r²SCAN+rVV10 run on GeO2 in non-crystalline form, reaction Ge-O + CH3OH → Ge-OCH3 + H-O of one molecule with one Ge-O bond, for cleavage of one 1.75 Å bond selected for a low transition-state energy, where the attacked Ge has 4 O neighbors and the departing O has 2 Ge neighbors, with an Ge–O–Ge angle of 113° (remark: this method missed its lab check on reaction energies; a learned potential made the glass; the attacked bond doesn't fully break) finished: ΔE_rxn (vs. free molecule + empty glass, negative = favourable) = -0.68 eV
rev-vdW-DF2//r²SCAN+rVV10 run on Ge(100)-(2×1), with one H on each dimer atom, etch step (*Ge)2(*GeH)Ge• + HF(g) → (*Ge)2(*GeH)GeF + H(g) (the dangling bond taking F from HF), 1.28 nm² cell (remark: not checked against measurements) finished: ΔE_rxn with reactants and products at infinite separation = 1.27 eV
rev-vdW-DF2 run on the reaction Al(CH3CH(CH2)CH3)3* → Al(CH3CH(CH2)CH3)2* + CH3CH(CH2)CH3* on Al/Ru-terminated RuAl(110) (remark: this method puts whole depositions too far uphill) finished: reaction energy at infinite separation of the adsorbed species = -0.38 eV
rev-vdW-DF2 run on *PF2O → *PFO + *F over Rh(100) (remark: not checked against measurements) finished: reaction energy at infinite separation of the adsorbed species = 0.08 eV
r²SCAN on r²SCAN+rVV10 geometries run on amorphous Hf2Si2O5N2, reaction Hf-O + H2 → Hf-H + H-O of one molecule with one Hf-O bond, at one 2.17 Å bond picked as typical, with the attacked Hf bonded to 6 O and 1 N, and the leaving O to 1 Si and 2 Hf at angles of 98° and 121° to the bond (remark: the same calculation in r2SCAN+rVV10 missed its lab check on reaction energies; a learned potential made the glass; other bonds change too; the search is unsure in glasses with a metal; the attacked bond doesn't fully break) finished: ΔE_rxn (vs. free molecule + empty glass, negative = favourable) = 1.87 eV
HSE06-D3(BJ)//r²SCAN+rVV10 with a CCSD(T) cluster correction run on mono-F-terminated Si(100)-(2×1) (one F bonded to each dimer atom), etch step (*Si)2(*SiF)SiF + F(g) → (*Si)(*SiF)SiF2 + *Si• (F• breaking the Si-Si back bond; biaxially strained by -2%), surface area of 1.14 nm² per cell (remark: not checked against measurements; its electronic state is in doubt) finished: ΔE from the separated reactants to the product = -3.36 eV
RPBE//rev-vdW-DF2 run on surface step MoI4* + Si* → MoI3* + SiI* on the Mo/Si-terminated (110) surface of tetragonal MoSi2 (remark: this method puts whole depositions too far uphill) finished: reaction energy at infinite separation of the adsorbed species = 0.51 eV
r²SCAN+rVV10//rev-vdW-DF2 run on Cl loss from adsorbed NiCl2 to give NiCl* and Cl* on the Al/Ni termination of NiAl(110) after preadsorption of 3.2 CH3CH(CH2)CH3/nm², in-plane cell area 0.94 nm² (remark: this method puts whole depositions too far uphill; it may split as it lands) finished: reaction energy at infinite separation of the adsorbed species = -0.27 eV
RPBE//rev-vdW-DF2 run on decomposition of *HCOOH to *HCO and *OH on CO-modified Ir(111) (CO coverage 3.9 nm⁻²), in-plane cell area 1.03 nm² (remark: not checked against measurements) finished: reaction energy at infinite separation of the adsorbed species = 0.55 eV
RPBE//rev-vdW-DF2 run on the reaction AlH(CH3)2* → Al(CH3)2* + H* on Al/Rh-terminated RhAl(110) precovered with 11.9 F per nm², 1.01 nm² cell (remark: this method puts whole depositions too far uphill; the surface itself rearranges; an adsorbed state may be short-lived; it may split as it lands; the layer rearranges into a lower form than its reference; the layer has a lower arrangement that the search missed; may include a further rebuilding of the surface) finished: reaction energy at infinite separation of the adsorbed species = -0.84 eV
RPBE//rev-vdW-DF2 run on *NH2N → *NH2 + *N over Pt(111) (remark: not checked against measurements) finished: reaction energy at infinite separation of the adsorbed species = -0.38 eV
rev-vdW-DF2//r²SCAN+rVV10 run on bare (10-10)-oriented GaN substrate, etch step *NH2 + *NH → *N + NH3(g) (NH3 forming from NH2 and a neighbouring NH; once the site has reacted with 3 HBr), simulation cell of 0.99 nm² (remark: not checked against measurements; the initial surface may have a lower form) finished: energy change on reaction to the separated products = 3.57 eV, reaction energy to the pre-desorption adsorbed state = 2.43 eV
rev-vdW-DF2//r²SCAN+rVV10 run on SnF4(001), ligand transfer F* + TiCl4 → Cl* + TiFCl3, which hands Cl to a top Sn atom (originally bonded to 6 F; already with 2 Cl in place of as many F), 1.65 nm² cell (remark: not checked against measurements; a state may be metastable) finished: reaction energy ΔE = E(separated products) − E(separated reactants), lowest-energy surface structure found = -0.07 eV
rev-vdW-DF2 run on *SiIOCH(CH3)2 → *SiOCH(CH3)2 + *I on the Si/Ti-terminated Ti5Si3(0001) facet (remark: not checked against measurements; the program warned about an electronic state) finished: reaction energy at infinite separation of the adsorbed species = -0.82 eV
optB88-vdW//rev-vdW-DF2 run on CH3CH2CH3* → CH3CHCH3* + H*, Al/Cu-terminated η2-CuAl(001), axes b < c < a (remark: not checked against measurements) finished: reaction energy at infinite separation of the adsorbed species = -0.12 eV
rev-vdW-DF2//r²SCAN+rVV10 run on a-Si2N2O with coverages of 1.7 nm⁻² for NH2, 3.4 nm⁻² for OH and 3.4 nm⁻² for NH, etch step (*N)(*O)2SiF + HCl(g) → (*O)2SiClF···*NH (HCl adding across the Si-N back bond), at the Si that starts bonded to F at 1.59, O at 1.62, O at 1.62 and N at 1.70 Å, 1.18 nm² cell (remark: not checked against measurements; one patch of a glass that a learned potential made; one site of one small amorphous model; the surface is metastable, as it has a lower form) finished: reaction energy ΔE at the best site identified (product minus isolated reactants) = -0.28 eV
optB88-vdW//rev-vdW-DF2 run on Si3H8(ads) → SiH3SiH2SiH2(ads) + H(ads) over Cp-precovered (1.9 per nm²) Co/Si-terminated CoSi(100), in-plane cell area 1.56 nm² (remark: not checked against measurements; an adsorbate has partly split; an adsorbed state may be short-lived; it may split as it lands) finished: reaction energy at infinite separation of the adsorbed species = -0.32 eV
rev-vdW-DF2 run on reaction Co(CH3N(CH2)CH2CH2N(CH3)CH3)* → Co* + CH3N(CH2)CH2CH2N(CH3)CH3* on Al/Co-terminated CoAl(110) precovered with 2.2 I per nm², in-plane cell area 0.91 nm² (remark: this method puts whole depositions too far uphill) finished: reaction energy at infinite separation of the adsorbed species = 0.48 eV
r²SCAN+rVV10//rev-vdW-DF2 run on elementary reaction NH2* → NH* + H* on Si-terminated WSi2(112) (tetragonal phase) at a preadsorbed Si coverage of 14.5 nm⁻², in-plane cell area 1.24 nm² (remark: not checked against measurements; the surface itself rearranges; an adsorbed state may be short-lived; the search may have missed a lower arrangement of the layer) finished: reaction energy at infinite separation of the adsorbed species = -0.56 eV
rev-vdW-DF2 run on reaction Hf(CH3O)(MeCp)2(NH3)* → Hf(CH3O)(MeCp)2* + NH3* on Hf/N-terminated HfN(100) (remark: this method puts whole depositions too far uphill) finished: reaction energy at infinite separation of the adsorbed species = -0.71 eV
rev-vdW-DF2 run on HfSi(210) surface reaction SiCl2F2* → SiClF2* + Cl* (Si-terminated slab, cell edges b < c < a) (remark: not checked against measurements) finished: reaction energy at infinite separation of the adsorbed species = -1.79 eV
rev-vdW-DF2 on r²SCAN+rVV10 geometries run on As2Se3 in non-crystalline form, reaction Se-Se + H2 → Se-H + H-Se of one molecule with one Se-Se bond, 3-bond average, typical sites (remark: the same calculation in r2SCAN+rVV10 missed its lab check on reaction energies; a learned potential made the glass; many such bonds gave no path) finished: ΔE_rxn (vs. free molecule + empty glass, negative = favourable) = 0.26 eV
RPBE//rev-vdW-DF2 run on CO(ads) → C(ads) + O(ads) on Mo(110) covered with 8.9 Cl atoms nm⁻², in-plane cell area 1.12 nm² (remark: not checked against measurements; the surface itself rearranges; the layer rearranges into a higher form than its reference, and a lower one may exist) finished: reaction energy at infinite separation of the adsorbed species = -1.15 eV
r²SCAN+rVV10 run on surface site with coordination number 5 on α-AlF3(01-12), ligand transfer F* + SiCl3(CH3) → Cl* + SiFCl2(CH3), which hands Cl to a top Al atom (originally bonded to 5 F), surface area of 1.92 nm² per cell (remark: not checked against measurements; the ligand ends on another atom) finished: ΔE (separated reactants → separated products) = -0.17 eV, energy change on desorption of the gaseous product = 0.64 eV
optB88-vdW//rev-vdW-DF2 run on the reaction Al(iPr-amd)Cl2* → Al(iPr-amd)Cl* + Cl* on Al/Cu-terminated θ-CuAl2(101), iPr-amd: N,N'-diisopropylacetamidinate (remark: this method puts whole depositions too far uphill) finished: reaction energy at infinite separation of the adsorbed species = -0.23 eV
RPBE//r²SCAN+rVV10 run on (2×1) Si0.5Ge0.5(100) with one chlorine atom chemisorbed on each atom of the surface dimers, etch step (*Si)2(*SiCl)GeCl + H(g) → (*Si)(*SiCl)GeHCl + *Si• (H• breaking the Ge-Si back bond, from the Ge side), Ge site with starting neighbours Cl 2.16 Å, Si 2.40 Å, Si 2.41 Å, Si 2.46 Å, the 2.41 Å bond being cleaved, cell area 1.22 nm² (remark: not checked against measurements; one random arrangement of the alloy; the product isn't quite the equation's) finished: reaction energy ΔE at the best site identified (product minus isolated reactants) = -0.78 eV
rev-vdW-DF2//r²SCAN+rVV10 run on β-Si3N4(0001) terminated with 6.0 NH2/nm² and 6.0 NH/nm², etch step (*N)SiF3 + HCl(g) + H2O(g) → *NH + H2O(g) + SiClF3(g) (HCl breaking the last Si-N back bond, with H2O as the proton's relay; once the site has reacted with 2 HF; the site also has a dative bond), surface area of 1.50 nm² per cell (remark: not checked against measurements; other bonds change too; the by-product is still bonded; the reference surface relaxed to a lower form) finished: reaction energy before product desorption, relative to the separated reactants = -1.22 eV, desorption energy (E_des) of both product molecules = 1.15 eV
r²SCAN+rVV10 run on otherwise H-covered InN(0001)-(2×2) N-adatom surface, reaction C2H5* + H* → C2H6(g) (recombinative desorption) at an adatom and the nearest rest atom (N-C2H5 and In-H), A = 1.30 nm² per surface cell (remark: not checked against measurements) finished: pre-desorption reaction energy (to adsorbed products) = 1.43 eV
optB88-vdW//rev-vdW-DF2 run on bond scission Si2H6* → SiH3SiH2* + H* on Ru/Si-terminated CsCl-structure RuSi(110) bearing 2.1 coadsorbed trimethylenemethane per nm², 0.97 nm² cell, tmm: trimethylenemethane (remark: not checked against measurements; an adsorbate has partly split; it may split as it lands; a bond is so stretched that an adsorbate may be little more than its pieces) finished: reaction energy at infinite separation of the adsorbed species = -0.23 eV
RPBE//r²SCAN+rVV10 run on LiF (100), ligand transfer F* + SiH4 → H* + SiH3F, which hands H to a top Li atom (originally bonded to 5 F), surface area of 1.18 nm² per cell (remark: not checked against measurements; the product has a lower form) finished: ΔE (separated reactants → separated products) = 2.94 eV
rev-vdW-DF2 run on the reaction Al(CH3)3* + ZrBr4* → Al(CH3)3Br* + ZrBr3* on Al-terminated D023-ZrAl3(110) (remark: this method puts whole depositions too far uphill) finished: reaction energy at infinite separation of the adsorbed species = 1.05 eV
r²SCAN+rVV10 run on GaSb (110) surface, no adsorbates, etch step (*Cl)(*SbCl)GaCl2 → the surface without it + GaCl3(g) (GaCl3 leaving; once the site has reacted with 3 Cl2), surface area of 1.58 nm² per cell (remark: not checked against measurements; other bonds change too) finished: ΔE to the separated products = 0.37 eV, energy change on desorption of the gaseous product = 1.54 eV